Al2TaNbO8 (space group Pnc2), neutral Al vacancy (site 2 of 2), 48-atom cell / r²SCAN / largest on-site spin moment: 0.693 Bohr magnetons
monoclinic GaLiCs2H4F2 (space group C2/m) / GGA-PBEsol (remark: doubtful) / hole conductivity effective mass (directional harmonic mean): 0.909 mₑ
Hf2CSi (space group Pmn21), (100) surface, 4.8 Å film / GGA-PBEsol / specific surface energy: 2.60 J/m²
orthorhombic In2O3 (space group Pbcn), (010) facet, 5.6 Å thick film / MACE-MPA-0 (machine-learned potential) / specific surface energy: 1.21 J/m²
monoclinic Ta2PdS3Se3 (space group Cm), 2D sheet, number of layers: 1 / r²SCAN / mean density of states in a window of roughly ±0.2 eV centred on E_F: 0.133 states/eV per atom
monoclinic SnSrO2 (space group P21/m), (010) facet, 8.9 Å thick film / GGA-PBE / E_vac − E_CBM: 1.90 eV
cubic CdSr (space group Pm-3m), K substitutional on Sr (K_{Sr}), 1 of 16 replaced / r²SCAN / substitution energy E_sub: 1.01 eV
monoclinic FeNaO2 (space group C2/m), Co substitutional on Fe (Co_{Fe}), 1 of 8 replaced / r²SCAN / largest on-site spin moment: 4.032 Bohr magnetons
Hf2NbCN2 (space group Pmm2), O substituting for N (site 3 of 4), 25% O / revPBE (remark: doubtful: the average over energy may be far from the value at the Fermi level itself, and can even change the other way) / mean density of states in a window of roughly ±0.4 eV centred on E_F: 0.315 states/eV per atom
rhombohedral Sb2SeTe2 (space group R3m), 2D sheet, layer count 3 / PBE+D3(BJ) (remark: doubtful) / ionisation energy: 4.21 eV
TiTaCN (space group R3m), neutral C interstitial, 28-atom cell / r²SCAN / mean density of states in a window of roughly ±0.4 eV centred on E_F: 0.327 states/eV per atom
orthorhombic PbI2 (space group Cmce), 2D sheet, layer count 2 / rSCAN / ionisation energy: 6.51 eV
GeSnO4 (space group C2) / MACE-MPA-0 (machine-learned potential) / atomic volume: 19.9 Å^3/atom
trigonal Mo2W2TaN5 (space group P3m1), neutral W monovacancy (V_{W}) (site 1 of 2), 40-atom simulation cell, with respect to the elemental phases / PET-OMat-S (machine-learned potential) / formation energy: -1.25 eV
monoclinic ordered Hf0.25Ti0.75Si (space group Pm), neutral Si self-interstitial (Si_{i}), 32-atom simulation cell, with respect to the elemental phases / GGA-PBEsol / formation energy: 3.54 eV
tetragonal GaMgN (space group P4/nmm), (100) facet, 6.3 Å thick film / GGA-PBEsol / workfunction: 3.70 eV